Simulation summary

the reaction Ru(chd)(CO)3* → Ru(CO)3* + chd* on Ru(0001) precovered with 3.8 CO per nm², 1.59 nm² cell, chd: 1,3-cyclohexadiene by r²SCAN+rVV10//rev-vdW-DF2 (remark: the same calculation in rev-vdW-DF2 missed its lab check on clean surfaces' barriers; only an estimate, as no saddle converged) -> activation energy from the adsorbed reactant 1.65 eV, E_TS relative to the gas-phase reactant -2.78 eV
surface reaction Si₃H₈* → SiH₃SiH₂SiH₂* + H* on silicon-terminated NbSi₂(10-12) precovered with 7.8 CH₃O/nm², cell cross-section 1.53 nm^2 by optB88-vdW//rev-vdW-DF2 (remark: the same calculation in rev-vdW-DF2 missed its lab check on clean surfaces' barriers; the surface itself rearranges; an adsorbed state may be short-lived; it may split as it lands; the barrier may be too high, as the path starts above the reactants' lowest state; the layer rearranges into a higher form than its reference, and a lower one may exist) -> activation energy from the adsorbed reactant 1.91 eV
surface step CH₃NC(CH₂)NCH₂* → CH₃NC(CH₂)N* + CH₂* on aluminum/copper-terminated η2-CuAl(001), cell axes b < c < a by optB88-vdW//rev-vdW-DF2 (remark: the same calculation in rev-vdW-DF2 missed its lab check) -> activation energy from the adsorbed reactant 1.46 eV
loss of one H atom from adsorbed SiHF₃ to the Co/Si-terminated CoSi₂(110) surface, leaving SiF₃* and H* by r²SCAN+rVV10//rev-vdW-DF2 (remark: the same calculation in rev-vdW-DF2 missed its lab check; it probably has a faster way to split) -> activation energy from the adsorbed reactant 0.53 eV, E_TS relative to the gas-phase reactant 0.24 eV
surface reaction AlI₃(ads) → AlI₂(ads) + I(ads) on Al/Co-terminated CoAl(110) initially covered with CH₂CHCH₂ at 3.3 per nm², cell cross-section 0.91 nm^2 by RPBE//rev-vdW-DF2 (remark: the barrier may be too high, as the path starts above the reactants' lowest state; the saddle has no imaginary mode on a rigid slab; the reactant is unbound in this method, so this means little) -> activation energy from the adsorbed reactant 1.47 eV
surface reaction SiH₂I₂* → SiHI₂* + H* on silicon-terminated NiSi₂(111) precovered with 5.2 CH₂CHCH₂/nm², cell cross-section 1.15 nm^2 by optB88-vdW//rev-vdW-DF2 (remark: the same calculation in rev-vdW-DF2 missed its lab check on clean surfaces' barriers; the surface itself rearranges; the layer has a lower arrangement that the search missed; the search may have missed a lower arrangement of the layer; the barrier may be too low, as DFT didn't follow the whole path) -> activation energy from the adsorbed reactant 1.33 eV
acac-release step BH₂OC(CH₃)(CHC(CH₃)(O))* ⟶ acac* + BH₂* at the Rh(111) surface, acac: acetylacetonate by optB88-vdW//rev-vdW-DF2 (remark: the same calculation in rev-vdW-DF2 missed its lab check; a lower, chelated state may have been missed) -> activation energy from the adsorbed reactant 0.51 eV
the reaction SiBrCl2* → SiBrCl* + Cl* on Mo/Si-terminated tetragonal MoSi2(110) by r²SCAN+rVV10//rev-vdW-DF2 (remark: the same calculation in rev-vdW-DF2 missed its lab check) -> activation energy from the adsorbed reactant 0.16 eV